Computed values

Ba₂TiMoO₆ (#225) by DFT-LDA (remark: doubtful: it includes the strain energy of another functional's geometry) => ΔEf -3.12 eV/atom